Computed values

3R-TaS2, -3% uniaxial strain along [0001] by LAK -> DOS near EF (about ±0.2 eV) 0.728 states/eV per atom, mean carrier speed at the Fermi energy 2.745 10⁵ m/s